Compound; System; Functional; Remark; Result
a-Si3N4 surface bearing 4.3 NH2 groups and 4.3 NH groups per nm²; bis(cyclopentadienyl)nickel adsorbed, cell footprint 1.16 nm²; transition-state theory on ωB97M-V//r²SCAN+rVV10; "not checked against measurements; one patch of a glass that a learned potential made; the slab has a lower form"; "Arrhenius parameter Ea of molecular desorption at 250 °C 0.67 eV; log10 k_des (k_des in s⁻¹) for desorption of the intact molecule at 150 °C 8.3; log10 k_des (k_des in s⁻¹) for desorption of the intact molecule at 250 °C 9.9; log10 k_des (k_des in s⁻¹) for desorption of the intact molecule at 350 °C 10.9; log10 k_des (k_des in s⁻¹) for desorption of the intact molecule at 450 °C 11.6"
non-crystalline HfO2 with 6.7 surface OH groups per square nanometer; "H2O adsorbed on a full inhibitor layer of butyl(dimethylamino)dimethylsilane (bound by SiMe2(nBu)(NMe2) + H* → SiC6H15* + C2H7N; 2.5 per nm²), cell footprint 1.19 nm²"; transition-state theory on optB88-vdW//r²SCAN+rVV10; "r2SCAN+rVV10 missed its lab check on layers' densities and losses; one patch of a glass that a learned potential made"; "Arrhenius parameter Ea of molecular desorption at 250 °C 0.91 eV; log10 k_des (k_des in s⁻¹) for desorption of the intact molecule at 150 °C 6.0; log10 k_des (k_des in s⁻¹) for desorption of the intact molecule at 250 °C 8.0; log10 k_des (k_des in s⁻¹) for desorption of the intact molecule at 350 °C 9.4; log10 k_des (k_des in s⁻¹) for desorption of the intact molecule at 450 °C 10.4"
clean (100)-oriented TiN surface; "hydridodimethylaluminium adsorbed on a full inhibitor layer of aniline (bound by aniline → C6H6N* + ½ H2; 4.5 per nm²), less one molecule per cell,, cell footprint 1.78 nm²"; transition-state theory on rev-vdW-DF2//r²SCAN+rVV10; "not checked against measurements; with estimated vibrations"; "Arrhenius parameter Ea of molecular desorption at 250 °C 1.70 eV; log10 k_des (k_des in s⁻¹) for desorption of the intact molecule at 150 °C -0.4; log10 k_des (k_des in s⁻¹) for desorption of the intact molecule at 250 °C 3.5; log10 k_des (k_des in s⁻¹) for desorption of the intact molecule at 350 °C 6.1"
bare Cu(100) slab; "bis(ethylcyclopentadienyl)ruthenium adsorbed on a full inhibitor layer of butanethiol (bound by BuSH → C4H9S* + ½ H2; 5.9 per nm²), cell footprint 1.01 nm²"; transition-state theory on optB88-vdW//r²SCAN+rVV10; "not checked against measurements; crowded by its periodic images; with estimated vibrations"; "Arrhenius parameter Ea of molecular desorption at 250 °C 0.84 eV; log10 k_des (k_des in s⁻¹) for desorption of the intact molecule at 150 °C 8.3; log10 k_des (k_des in s⁻¹) for desorption of the intact molecule at 250 °C 10.2; log10 k_des (k_des in s⁻¹) for desorption of the intact molecule at 350 °C 11.5"
bare W(110) slab; "MoCl5 adsorbed on a full inhibitor layer of FC6H4NH2 (bound by FC6H4NH2 → C6H5NF* + ½ H2; 2.7 per nm²), less one molecule per cell,, cell footprint 1.48 nm²"; transition-state theory on rev-vdW-DF2//r²SCAN+rVV10; "not checked against measurements; with estimated vibrations"; "Arrhenius parameter Ea of molecular desorption at 400 °C 4.57 eV; log10 k_des (k_des in s⁻¹) for desorption of the intact molecule at 250 °C -25.3; log10 k_des (k_des in s⁻¹) for desorption of the intact molecule at 400 °C -15.5; log10 k_des (k_des in s⁻¹) for desorption of the intact molecule at 550 °C -9.3"
non-crystalline InGaZnO4 with 6.9 surface OH groups per square nanometer; MoOCl4 adsorbed, cell footprint 1.16 nm²; transition-state theory on rev-vdW-DF2//r²SCAN+rVV10; "not checked against measurements; includes a rearrangement of the surface; one patch of a glass that a learned potential made; the adsorbed molecule has a nearly broken bond; the slab has a lower form"; "Arrhenius parameter Ea of molecular desorption at 250 °C 2.10 eV; log10 k_des (k_des in s⁻¹) for desorption of the intact molecule at 150 °C -7.4; log10 k_des (k_des in s⁻¹) for desorption of the intact molecule at 250 °C -2.6; log10 k_des (k_des in s⁻¹) for desorption of the intact molecule at 350 °C 0.7; log10 k_des (k_des in s⁻¹) for desorption of the intact molecule at 450 °C 3.0"
non-crystalline SiO2 with 4.1 surface OH groups per square nanometer; "GaCl3 adsorbed on a full inhibitor layer of (dimethylamino)trimethylsilane (bound by SiMe3(NMe2) + H* → SiC3H9* + C2H7N; 2.8 per nm²), less one molecule per cell,, cell footprint 1.45 nm²"; transition-state theory on HSE06-D3(BJ)//r²SCAN+rVV10; "not checked against measurements; one patch of a glass that a learned potential made; the slab has a lower form; with estimated vibrations"; "Arrhenius parameter Ea of molecular desorption at 250 °C 1.14 eV; log10 k_des (k_des in s⁻¹) for desorption of the intact molecule at 150 °C 4.3; log10 k_des (k_des in s⁻¹) for desorption of the intact molecule at 250 °C 6.9; log10 k_des (k_des in s⁻¹) for desorption of the intact molecule at 350 °C 8.7"
Ru(0001) surface covered by disordered RuO2 with 3.8 OH/nm² (Ru native-oxide model); "tetrakis(dimethylamido)hafnium adsorbed on a full inhibitor layer of butanethiol (bound by BuSH + OH* → C4H9S* + H2O; 3.8 per nm²), cell footprint 1.57 nm²"; transition-state theory on optB88-vdW//r²SCAN+rVV10; "not checked against measurements; its electronic state is in doubt; one patch of a glass that a learned potential made; with estimated vibrations"; "Arrhenius parameter Ea of molecular desorption at 250 °C 1.03 eV; log10 k_des (k_des in s⁻¹) for desorption of the intact molecule at 150 °C 6.8; log10 k_des (k_des in s⁻¹) for desorption of the intact molecule at 250 °C 9.2; log10 k_des (k_des in s⁻¹) for desorption of the intact molecule at 350 °C 10.8"
bare Mo(110) slab; "Mo(CO)6 adsorbed on a full inhibitor layer of 3-hexyne (bound by hexyne → C6H9* + ½ H2; 3.3 per nm²), cell footprint 1.54 nm²"; transition-state theory on r²SCAN+rVV10; "not checked against measurements; with estimated vibrations"; "Arrhenius parameter Ea of molecular desorption at 250 °C 0.37 eV; log₁₀ of the Arrhenius prefactor for desorption of the intact molecule, in s⁻¹, at 250 °C 16.4; log10 k_des (k_des in s⁻¹) for desorption of the intact molecule at 150 °C 12.0; log10 k_des (k_des in s⁻¹) for desorption of the intact molecule at 250 °C 12.9"
bare Ru(0001) slab; "bis(cyclopentadienyl)nickel adsorbed on a full inhibitor layer of (dimethylamino)trimethylsilane (bound by SiMe3(NMe2) → SiC5H14N* + ½ H2; 1.9 per nm²), cell footprint 1.57 nm²"; transition-state theory on optB88-vdW//r²SCAN+rVV10; "not checked against measurements; with estimated vibrations"; "Arrhenius parameter Ea of molecular desorption at 250 °C 0.50 eV; log10 k_des (k_des in s⁻¹) for desorption of the intact molecule at 150 °C 10.7; log10 k_des (k_des in s⁻¹) for desorption of the intact molecule at 250 °C 11.9; log10 k_des (k_des in s⁻¹) for desorption of the intact molecule at 350 °C 12.6"
NH2/H-terminated Si(100)-(2×1) (one of each per dimer, all NH2 on the same side of the dimer row); "HfCl4 adsorbed on a full inhibitor layer of butanethiol (bound by BuSH + NH2* → C4H9S* + NH3; 3.4 per nm²), cell footprint 1.18 nm²"; transition-state theory on optB88-vdW//r²SCAN+rVV10; "not checked against measurements; with estimated vibrations"; "Arrhenius parameter Ea of molecular desorption at 250 °C 0.95 eV; log10 k_des (k_des in s⁻¹) for desorption of the intact molecule at 150 °C 5.6; log10 k_des (k_des in s⁻¹) for desorption of the intact molecule at 250 °C 7.8; log10 k_des (k_des in s⁻¹) for desorption of the intact molecule at 350 °C 9.3"
unpassivated a-Al2O3 slab without adsorbates; "bis(ethylcyclopentadienyl)ruthenium adsorbed on a full inhibitor layer of aniline (bound by aniline → C6H6N* + H*; 2.7 per nm²), less one molecule per cell,, cell footprint 1.11 nm²"; transition-state theory on optB88-vdW//r²SCAN+rVV10; "not checked against measurements; crowded by its periodic images; one patch of a glass that a learned potential made; with estimated vibrations"; "Arrhenius parameter Ea of molecular desorption at 250 °C 1.56 eV; log10 k_des (k_des in s⁻¹) for desorption of the intact molecule at 150 °C -0.4; log10 k_des (k_des in s⁻¹) for desorption of the intact molecule at 250 °C 3.2; log10 k_des (k_des in s⁻¹) for desorption of the intact molecule at 350 °C 5.6"
a-WO3 with 4.1 OH/nm² (W native oxide model); (1-ethyl-1,4-cyclohexadiene)(ethylbenzene)ruthenium adsorbed, cell footprint 1.46 nm²; transition-state theory on rev-vdW-DF2//r²SCAN+rVV10; "not checked against measurements; an electron probably moves on adsorption; crowded by its periodic images; one patch of a glass that a learned potential made; the adsorbed molecule is an ion"; "Arrhenius parameter Ea of molecular desorption at 250 °C 0.89 eV; log10 k_des (k_des in s⁻¹) for desorption of the intact molecule at 150 °C 7.2; log10 k_des (k_des in s⁻¹) for desorption of the intact molecule at 250 °C 9.3; log10 k_des (k_des in s⁻¹) for desorption of the intact molecule at 350 °C 10.7; log10 k_des (k_des in s⁻¹) for desorption of the intact molecule at 450 °C 11.6"